PdAuBi<sub>6</sub> in No. 148, neutral Bi<sub>Au</sub>, 32 atoms per supercell, pure elements as reference by WC (remark: doubtful: it includes the strain energy of another functional's geometry) -> E<sub>form</sub> 0.45 eV
Rh5In7 in I4mm, neutral In vacancy (site 2 of 3), 36-atom cell, Rh-rich by HSE06 (remark: doubtful: it includes the strain energy of another functional's geometry) -> E<sub>form</sub> 1.60 eV
GaAl6P2As5 in R3m, neutral As vacancy (site 1 of 5), 42-atom cell, from the pure elements by HSE06 (remark: doubtful: it includes the strain energy of another functional's geometry) -> E<sub>form</sub> 3.97 eV
InAl<sub>5</sub>N<sub>5</sub>P in No. 156, neutral O<sub>i</sub>, 48 atoms per supercell, pure elements as reference by r2SCAN+D3(BJ) -> E<sub>form</sub> -2.16 eV